CaGeIrO₆ (P3̄1c, no. 163) by r2SCAN and HSE06 => highest polar longitudinal frequency 722 cm-1
Cr₂UO₆ (P3̄1m, no. 162) by r2SCAN+U and HSE06 => highest polar longitudinal frequency 758 cm-1
barium lanthanum indate (P2₁/c, no. 14) by r²SCAN => highest polar longitudinal frequency 647 cm-1
calcium phosphide (C2/m, no. 12) by r2SCAN and r2SCAN+rVV10 => highest polar longitudinal frequency 366 cm-1
Sr₂CaP₂ (Cmc2₁, no. 36) by r2SCAN and r2SCAN+rVV10 => highest polar longitudinal frequency 346 cm-1
SrYAgS₃ (C2/m, no. 12) by r²SCAN => highest polar longitudinal frequency 314 cm-1
trirubidium phosphate (Pnma, no. 62) by r²SCAN => highest polar longitudinal frequency 1053 cm-1
CsTmCdTe₃ (Cmcm, no. 63) by r2SCAN and r2SCAN+rVV10 => highest polar longitudinal frequency 177 cm-1
Rb₂MnTe₂ (Ibam, no. 72) by r2SCAN+rVV10 and HSE06 => highest polar longitudinal frequency 201 cm-1
mercury(II) orthoborate (R3̄c, no. 167) by r2SCAN and r2SCAN+rVV10 => highest polar longitudinal frequency 1359 cm-1
Na₂ZnSi₂O₆ (Fdd2, no. 43) by r²SCAN => highest polar longitudinal frequency 1093 cm-1
Mg₂TaN₃ (C2/m, no. 12) by r²SCAN => highest polar longitudinal frequency 734 cm-1
strontium hexahydroxocuprate(II) (P2₁/c, no. 14) by r2SCAN and HSE06 => highest polar longitudinal frequency 3697 cm-1
NaBa2IO6 (Fm-3m) by r²SCAN => highest polar longitudinal frequency 734 cm-1
LuCu₂O₄ (C2/c, no. 15) by r2SCAN and PBEsol+U => highest polar longitudinal frequency 664 cm-1
C₄H₁₂BKO₁₂Sr (P1, no. 1) by r2SCAN and r2SCAN+rVV10 => highest polar longitudinal frequency 3762 cm-1
Sr₅SnS₆ (C2/m, no. 12) by r2SCAN and r2SCAN+rVV10 => highest polar longitudinal frequency 288 cm-1
C8H2Mn2O6 (R-3) by r2SCAN+rVV10 and HSE06 => highest polar longitudinal frequency 3193 cm-1
BaSn(BO₃)₂ (R3̄, no. 148) by r²SCAN => highest polar longitudinal frequency 1383 cm-1
strontium yttrium ruthenate (P2₁/c, no. 14) by r2SCAN and HSE06 => highest polar longitudinal frequency 733 cm-1
CrTa2O5N (Pmn21) by r2SCAN+U and HSE06 => highest polar longitudinal frequency 872 cm-1
Li₄IrO₅ (P1̄, no. 2) by PBEsol+U => highest polar longitudinal frequency 718 cm-1
hexagonal lithium cadmium borate by r²SCAN => highest polar longitudinal frequency 1359 cm-1
dicalcium aluminate (Ima2, no. 46) by r²SCAN => highest polar longitudinal frequency 900 cm-1